DFT results

crystal & system & functional & remark & result \\
\hline
gaseous WF4(AsH3) & name: (arsine)tetrafluorotungsten & ωB97M-V//ωB97X-D3(BJ) & not checked against measurements & adiabatic IP 7.74 eV \\
gaseous Co(OH) & name: hydroxocobalt & CCSD(T)//ωB97X-D3(BJ) & not checked against measurements & adiabatic IP 7.94 eV; vertical first electron affinity 1.24 eV; adiabatic electron affinity 1.27 eV; VDE of the anion 1.39 eV \\
gaseous Ti(OH) & name: hydroxotitanium & r²SCAN-D4//ωB97X-D3(BJ) & not checked against measurements; a ground state's spin is unsure; an electronic state is unsure & adiabatic IP 6.43 eV \\
gaseous Co(O)H2 & name: dihydridooxocobalt & CCSD(T)//ωB97X-D3(BJ) & not checked against measurements; a large triples correction; spin-contaminated; a species has a lower, rearranged form; the neutral has a lower form & adiabatic ionisation potential (AIP) for forming the rearranged cation 4.85 eV \\
gaseous CrBr3 & name: chromium tribromide & ωB97M-V//ωB97X-D3(BJ) & not checked against measurements; unsure, as CCSD(T) disagrees; a ground state's spin is unsure; spin-contaminated & adiabatic IP 10.02 eV \\
gaseous SiH2I & name: iodosilyl radical & B2GP-PLYP-D3(BJ)//ωB97X-D3(BJ) & - & adiabatic IP 7.57 eV \\
gaseous GaCl2(NSi2H6) & name: dichloro(disilylamido)gallium & ωB97M-V//ωB97X-D3(BJ) & not checked against measurements & adiabatic IP 9.40 eV; vertical first electron affinity 0.11 eV; adiabatic electron affinity 1.70 eV; VDE of the anion 3.12 eV \\
gaseous Co(CO)3(NO) & name: tricarbonyl(nitrosyl)cobalt & PBE0-D3(BJ)//ωB97X-D3(BJ) & not checked against measurements & adiabatic IP 7.96 eV; vertical first electron affinity 0.71 eV; adiabatic electron affinity 1.32 eV; VDE of the anion 2.01 eV \\
gaseous HNMe2 & name: dimethylamine & r²SCAN-D4//ωB97X-D3(BJ) & - & adiabatic IP 7.94 eV \\
gaseous Zn(OMe) & name: methoxozinc & ωB97M-V//ωB97X-D3(BJ) & not checked against measurements; the ion is at best metastable & adiabatic IP 8.41 eV \\
gaseous AgI & name: silver monoiodide & CCSD(T)//ωB97X-D3(BJ) & not checked against measurements; includes a large, rough spin-orbit shift & adiabatic IP 8.61 eV \\
gaseous Ni(allyl)2 & name: bis(allyl)nickel & r²SCAN-D4//ωB97X-D3(BJ) & not checked against measurements; the double hybrid and the other functionals disagree & adiabatic IP 7.29 eV \\
gaseous CF3CFCFO & - & ωB97M-V//ωB97X-D3(BJ) & not checked against measurements & adiabatic IP 10.24 eV \\
gaseous C7H7O (SMILES [CH2]Oc1ccccc1) & - & ωB97M-V//ωB97X-D3(BJ) & not checked against measurements & adiabatic IP 6.86 eV \\
gaseous CoH2Cl & name: chlorodihydridocobalt & r²SCAN-D4//ωB97X-D3(BJ) & not checked against measurements; a ground state's spin is unsure; a species has a lower, rearranged form & adiabatic ionisation potential (AIP) for forming the rearranged cation 7.25 eV; vertical first electron affinity 1.77 eV; adiabatic electron affinity 3.08 eV \\
gaseous GeCl3I & name: trichloroiodogermane & PBE0-D3(BJ)//ωB97X-D3(BJ) & not checked against measurements & adiabatic IP 9.80 eV; adiabatic electron affinity 2.32 eV \\